First-principles data

Task: estimate the DFT-PBEsol result for AgCuIn2SeSTe2 (P1, No. 1).
Answer: vt (polycrystal) 1.742 km/s and θD from elastic constants 193.5 K

Q: What does PET-OMAD-S (machine-learned potential) give for SnZrI5Cl (P1, No. 1)?
A: The incompressibility is 13 GPa.